Task: estimate the PBE0@PBE result for the (11-20) surface of CaCd2As2 [P-3m1] (4.5 Å film).
Answer: calculated smallest valence-to-conduction band gap at the same k-point 2.248 eV

Task: estimate the DFT (PBEsol) result for PdPt3Al3Ge [P1].
Answer: N(E) within ~0.4 eV of E$_{F}$ 0.235 states/eV per atom and energy of mixing ΔE$_{mix}$ (reference states: Pd$_{4}$Al$_{3}$Ge and Pt$_{4}$Al$_{3}$Ge, both in space group R3) -11.06 meV atom⁻¹

Task: estimate the revPBE result for a Ge-for-In substitution in Sc$_{2}$InN$_{3}$ [P$\bar{3}$m1, trigonal] (under +3% of biaxial strain in the (0001) plane ({111} on the underlying cubic axes), 1 in 4) (remark: doubtful).
Answer: total magnetization of the cell 0.003 μB and largest on-site spin moment 0.001 μB

Q: What does DFT-LDA give for the InGaAlN$_{3}$(001) surface [P2$_{1}$, monoclinic] (9.8 Å film)?
A: The calculated smallest valence-to-conduction band gap at the same k-point is 1.672 eV.